First-principles data

r2SCAN gives Ag3Cu in P-6m2, hexagonal a resistivity ρ at 300 K of 4.3 μΩ-cm.
r2SCAN predicts that VTa in Pm-3m, cubic ((1+1) SL) has a resistivity ρ at 300 K of 21.0 μΩ-cm.